{"formula": "P2SSe2", "sg": "C2/m", "case": "at 0.5 GPa", "xc": "rev-vdW-DF2", "remark": "doubtful: the gap is so narrow that the bands may be inverted", "orientationally averaged effective hole mass (harmonic average) [m₀]": 0.305}
{"formula": "Mg₂Cd₅Te₇", "sg": "R3m, #160", "case": "under uniaxial strain of -2.4% in the [0001] direction", "xc": "r2SCAN", "orientationally averaged effective hole mass (harmonic average) [m₀]": 0.301, "E_strain [meV atom⁻¹]": 3.277, "σ_uniaxial (tensile > 0) [GPa]": -1.183}
{"formula": "SrHOF", "sg": "P6₃mc, #186", "xc": "r2SCAN", "remark": "doubtful", "orientationally averaged effective hole mass (harmonic average) [m₀]": 6.948}
{"formula": "GaAl₃P₃Bi", "sg": "R3m, #160", "xc": "LDA", "remark": "doubtful: the gap is so narrow that the bands may be inverted", "orientationally averaged effective hole mass (harmonic average) [m₀]": 0.225}
{"formula": "Na₂CsP", "sg": "Pmmn, #59", "xc": "PBEsol", "orientationally averaged effective hole mass (harmonic average) [m₀]": 1.175, "G_VRH [GPa]": 8.45, "VRH Young's modulus [GPa]": 21.63, "polycrystalline Poisson's ratio ν (Hill average)": 0.280, "longitudinal sound velocity vl (polycrystalline) [km/s]": 3.135}
{"formula": "Na3TeF", "sg": "Pm-3m", "xc": "PBEsol", "orientationally averaged effective hole mass (harmonic average) [m₀]": 0.779}
{"formula": "cubic calcium metasilicate perovskite", "sg": "Pm3̄m, #221", "case": "(001) in-plane biaxial strain of -2.25%, no out-of-plane cell relaxation", "xc": "LDA", "orientationally averaged effective hole mass (harmonic average) [m₀]": 0.843}
{"formula": "tetragonal CaTiO3", "sg": "I4/mcm", "case": "+0.8% uniaxial strain along [100]", "xc": "r2SCAN", "remark": "doubtful", "orientationally averaged effective hole mass (harmonic average) [m₀]": 1.892}
{"formula": "Mo₂W₂Se₃Te₅", "sg": "Cm, #8", "case": "at 4 GPa", "xc": "mTASK", "orientationally averaged effective hole mass (harmonic average) [m₀]": 0.967}
{"formula": "H8N2ClF", "sg": "F-43m", "case": "at 5 GPa", "xc": "MS2", "orientationally averaged effective hole mass (harmonic average) [m₀]": 1.645}
{"formula": "carbon diselenide", "sg": "P4₂/mnm, #136", "case": "strained +0.75% in shear between [110] and [001]", "xc": "PBEsol+D3", "remark": "doubtful", "orientationally averaged effective hole mass (harmonic average) [m₀]": 0.936}
{"formula": "SnZrHf₂S₈", "sg": "P1̄, #2", "case": "P1̄ ordering", "xc": "r²SCAN+D3(BJ)", "orientationally averaged effective hole mass (harmonic average) [m₀]": 0.820, "ΔE relative to the C2/m configuration [meV atom⁻¹]": 2.390}
{"formula": "cadmium sulfide", "sg": "I4̄m2, #119", "case": "at the lattice parameters of MnS", "xc": "SCAN", "orientationally averaged effective hole mass (harmonic average) [m₀]": 0.365, "experiment": "unstrained CdS (wurtzite, zincblende): hole mass 0.8 m_e (300 K)"}
{"formula": "C₆F₄Br₂", "sg": "P2₁/c, #14", "case": "at the lattice parameters of C₆F₄I₂", "xc": "rVV10", "orientationally averaged effective hole mass (harmonic average) [m₀]": 2.405}
{"formula": "thortveitite (scandium disilicate)", "sg": "C2/m, #12", "case": "at 5 GPa", "xc": "r2SCAN", "orientationally averaged effective hole mass (harmonic average) [m₀]": 2.830}
{"formula": "GeSi₅", "sg": "P2/c, #13", "case": "+1% equibiaxial strain in (001)", "xc": "PBEsol", "remark": "doubtful: the gap is so narrow that the bands may be inverted", "orientationally averaged effective hole mass (harmonic average) [m₀]": 0.202}